compound	space group	system	experiment	theory	remark	result
(001) Sc4Zr9S24 surface	C2/m, No. 12	-	-	DFT-r2SCAN	-	specific surface energy 0.18 J m-2
SrIn2S4	Fddd, No. 70	-	-	r²SCAN+rVV10	-	shear modulus G 21 GPa; Young's modulus E 54 GPa
Hf6MnOs5	Immm	(121) surface, no spin	-	DFT-r2SCAN	-	E_vac − E_F 3.94 eV
Pr3Tb3Al2Br6	Fmmm, No. 69	-	-	vdW-DF2	4f moments left out	magnetic moment 0.00 μB/atom
Gd4LuSc3O12	P-1, No. 2	-	-	DFT-r2SCAN	-	enthalpy of formation -3.75 eV/atom
SrLa8Zr7N16	P1	-	-	DFT-r2SCAN	-	ρ_calc 7.10 g/cc; E_compound − E_competing phases 23 meV/atom; E_coh per atom 6.36 eV/atom; electronic DOS g(E_F) 0.24 per eV per atom
CuSb(PO4)2	C2/m	-	-	DFT-r2SCAN	-	enthalpy of formation -1.84 eV/atom
Mg3In2Te4	P-3m1, No. 164	-	-	DFT-HSE06	-	calculated lowest direct bandgap 0.97 eV; calculated electronic band gap E_g with SOC included 0.90 eV
γ-Ge3N4	Fd-3m	start: r²SCAN	-	GW (G0W0@r²SCAN)	-	calculated band-gap energy 3.65 eV
Ca12Si3O16(OH)4	P4/n, No. 85	-	-	DFT-PBEsol	-	enthalpy of formation -2.78 eV/atom
defect chalcopyrite HgIn2Se4	-	-	-	r²SCAN+rVV10	-	shear modulus G 16 GPa; Young's modulus E 41 GPa
Ta2Nb4AuIn	Pmma	-	-	DFT-r2SCAN	-	volume per atom 18.4 Å^3/atom
(105) LaHf2Ir2 surface	I4/mmm, No. 139	-	-	DFT-r2SCAN	-	E_vac − E_F 3.29 eV
FePt	I41/amd, No. 141	-	FePt (P4/mmm): density 15.5 g/cm³ (equiatomic permanent-magnet alloy)	DFT-r2SCAN	-	ρ_calc 14.90 g/cc; E_coh per atom 5.45 eV/atom; electronic DOS g(E_F) 0.737 per eV per atom
Cd23PtSe24	C2/m	(20-1) surface	-	DFT-r2SCAN	-	specific surface energy 0.37 J m-2
CsZr9Se12	P31m	no spin	-	DFT-r2SCAN	-	ρ_calc 5.31 g/cc; E_coh per atom 5.18 eV/atom; electronic DOS g(E_F) 0.508 per eV per atom
LaTa3W2MoS12	P3, No. 143	-	-	r²SCAN+rVV10	-	magnetic moment 0.00 μB/atom
MgSiP2	Pna21, No. 33	-	MgSiP2 (chalcopyrite, I-42d): band gap 2.03 eV	DFT-HSE06	-	calculated lowest direct bandgap 2.67 eV
Na2Al2SnAs4	P-421m, No. 113	-	-	r²SCAN+rVV10	-	volume per atom 23.7 Å^3/atom
La6Ac2O10NF	Pm, No. 6	-	-	DFT-HSE06	-	calculated electronic band gap E_g with SOC included 3.79 eV
(112) D022 NbGa3 surface	-	-	-	DFT-r2SCAN	on (112), next to Nb	dissociation barrier of adsorbed H2 (r2SCAN) 0.25 eV; transition-state energy E_TS for dissociative adsorption of H2 (r²SCAN) -0.53 eV; energy of dissociatively adsorbed H2 with adjacent fragments, using the r²SCAN functional -0.76 eV
Pd11Ag24Te	Cm	-	-	DFT-r2SCAN	-	volume per atom 16.7 Å^3/atom
(11-20) NaSr15Ir8Ta8O48 surface	R3, No. 146	-	-	DFT-r2SCAN	-	specific surface energy 1.61 J m-2
Y2Ni	P3m1, No. 156	-	-	DFT-r2SCAN	-	magnetic moment 0.21 μB/atom